Crystal & Space group & System & Theory & Remark & E$_{f}$ [eV] \\
\hline
HfZrSi2O8 & I-4m2 & neutral Hf-on-Si antisite (site 1 of 2), 36-atom cell, from the pure elements & WC & doubtful: it includes the strain energy of another functional's geometry & 0.79 \\
trigonal ZrSnTe$_{4}$ & P3m1 & V$_\text{Te}$ (q = 0) defect (site 1 of 4), pure-element reservoirs, 24-atom supercell & PBE+D3(BJ) & - & 3.06 \\
monoclinic NiSbSe$_{4}$ & P2/m & Sb$_\text{i}$ (q = 0) defect, pure-element reservoirs, 24-atom supercell & PET-OMat-S (machine-learned potential) & doubtful: it relaxed to a cell whose proportions differ from the given one's by over 8% & 0.50 \\
Ge7C & P-43m & neutral C vacancy, 32-atom cell, C-rich & PET-OMAD-S (machine-learned potential) & - & -0.23 \\